Ge(100) with a VB₂ overlayer; r²SCAN; interface energy: 1.86 J/m²
Ge(110) with a Zr₅Si₃ overlayer; r²SCAN; interface energy: 0.08 J/m²
AlN(0001) with a PtZn overlayer; r²SCAN; interface energy: 1.83 J/m²
AlN(0001̄) with a W₂B overlayer; r²SCAN; interface energy: 3.20 J/m²